DFT results

Calculations on a 2D slab of ZnMgSn₆O₈ with PET-OMat-S (machine-learned potential) yield an E_mix (reference: Sn₃ZnO₄ and Sn₃MgO₄ sheets of the same type) of 1.045 meV per atom.